[harmonic transition-state theory on optB88-vdW//rev-vdW-DF2] the reaction SiH3N(CH3)2* → SiH2N(CH3)2* + H* on Si-terminated Mo3Si(110) precovered with 14.8 F per nm², 1.35 nm² cell (remark: the same calculation in rev-vdW-DF2 missed its lab check on clean surfaces' barriers; the surface itself rearranges; the layer rearranges into a lower form than its reference; an adsorbed state may be short-lived; it may split as it lands; counts from the reactant's rearranged layer; the top may be too high, as its layer is in a higher form than the reactant's; may include a further rebuilding of the surface; the saddle is mainly another motion than the bond's breaking; may be too fast, as any rise to the separated fragments isn't counted): log10 kf(200 °C) in s⁻¹ = 1.6, log10 kf(300 °C) in s⁻¹ = 3.5, log10 kf(400 °C) in s⁻¹ = 4.7
[r2SCAN+rVV10] single O atom adsorbed on clean TiC(100): nearest-neighbor C distance at the saddle point of the minimum-barrier hop = 1.80 angstrom, adatom height at the transition state of the easiest hop, relative to the clean surface's outermost atom = 1.00 angstrom, Bader charge at the transition state of the lowest-barrier hop = -0.86 e, abs(μ_spin) on the adatom (Hirshfeld, easiest-hop saddle) = 0.00 μ_B
[ωB97M-V/C-PCM//B3LYP-D4] cleavage of the Si–O bond by H3PO4 in water for the Si(OSiH3)F2-OSiH3 cluster model of SiO2, plus 4 explicit H2O, etchant conc. 1 M, proceeding associatively (remark: this method missed its lab check): ΔG‡ at 25 °C (maximum rise in G from the reactants or any prior minimum) = 61.1 kJ mol⁻¹, base-10 logarithm of the per-bond Eyring rate in s⁻¹ at 25 °C and an etchant concentration of 1 mol L⁻¹ = 2.1
[ωB97M-V/SMD//B3LYP-D4] the aqueous cleavage of the Ge-Si bond of GeH2-Si on an edge of a ten-atom cage cut from silicon and capped with H, as on a (100) face, with Si elsewhere (a cluster model of SiGe) by HF2⁻, 3 further explicit waters, etchant at 1 mol/L, direct path with no adduct (remark: this method missed its lab check): Gibbs free energy of the reactant complex relative to the separated reactants at 25 °C = 26.7 kJ mol⁻¹, ΔG‡ relative to separated reactants (Ge-F forming, Ge-Si breaking, H transfer, 25 °C) = 155.5 kJ mol⁻¹, ΔG of the product complex vs. separated reactants (25 °C) = 34.0 kJ mol⁻¹
[r2SCAN+rVV10] O3 adsorbed on graphite(0001), molecularly adsorbed at 0.77 per nm²: energy of adsorption, negative when adsorption is favorable = -0.43 eV
[ωB97M-V//r2SCAN+rVV10] TaCl5 adsorbed on bare GaN(10-10), coverage 1.01 per nm², intact (remark: not checked against measurements; partly dissociated, with a bond stretched by over 18%): energy of adsorption, negative when adsorption is favorable = -4.56 eV
[HSE06-D3(BJ)//r2SCAN+rVV10] β-ZrF4(100) slab with one ZrF4 unit added, reaction Zr* + 4 F* + 4 HI(g) → ZrI4(g) + 4 HF(g) at the added Zr atom (originally bonded to 6 F), surface unit cell of 1.54 nm² (remark: r2SCAN+rVV10 missed its lab check on which materials etch): ΔE_rxn per atom removed (overall reaction) = 2.37 eV
[DFT-HSE06] monoclinic HfO2, Ag substitutional on Hf (Ag_{Hf}), charge 0, spin 1/2, about C1 symmetry, nucleus: O with 1 Ag at 1.97 Å and 2 Hf at 2.09 to 2.12 Å, 2.76 Å from the atom with the most spin: isotropic ¹⁷O HFCC = -6.66 MHz, ¹⁷O anisotropic HFCC A_aniso (A∥ = A_iso + 2A_aniso) = -3.90 MHz, ¹⁷O quadrupole coupling constant = -7.12 MHz, ηQ = 0.41, spin density integrated over the atom's Voronoi cell = 0.021 electrons, spin-up minus spin-down s occupation in the atom's PAW sphere = 0.001 electrons